{"compound": "ZrTi2Pt2NiGe3", "space_group": "Cm", "method": "TM", "remark": "doubtful: it includes the strain energy of another functional's geometry", "Ti₃Pt₂NiGe₃–Zr₃Pt₂NiGe₃ mixing energy (Imm2 endmembers as reference) [meV/atom]": 13.78}